LAK on r2SCAN geometries gives an O atom (bonded to 2 In, 1 Ga and 1 Zn; to 1 In, 1 Ga and 1 Zn without the defect; 2.72 Å from the defect) at an O vacancy (charge +2; the missing O was bonded to 1 In and 2 Zn; nearest metals Zn at 2.2 Å, In at 2.4 Å, Zn at 3.0 Å, Ga at 3.1 Å and Ga at 3.2 Å) in low-density amorphous InGaZnO₄ (5.24 g/cm³) (remark: such values missed their lab check; a learned potential made the glass) a quadrupole coupling C_Q of ¹⁷O of 2.83 MHz.